We ran r2SCAN on Al5P3As2 (space group I-4m2) (ε_biax = -0.75% in the (110) plane) and found that its lowest optical phonon at the zone centre (negative if imaginary) is 88.57 cm⁻¹, its mean electronic relative permittivity is 7.649 and its long-wavelength refractive index (mean over directions) is 2.766.
When Co5Pt3Ni2 (space group P4/mmm) is calculated with EAM (force field), the elastic constant C44 is 101.1 GPa, the Poisson's ratio (Hill average) is 0.360, the longitudinal speed of sound in a polycrystal is 4.505 km/s, the transverse speed of sound in a polycrystal is 2.107 km/s and the elastic Debye temperature is 307.5 K.
We ran PBE+D3(BJ) on Sn2SSe2Te (space group P3m1) (under 6 GPa) and found that its change in volume is -11.39 %.
When Y3Ni13B2 (space group P6/mmm) (under 4.5 GPa) is calculated with PBE, the density of states within about 0.4 eV of the Fermi level is 0.758 states/eV per atom and the largest spin moment on one atom is 0.003 μB.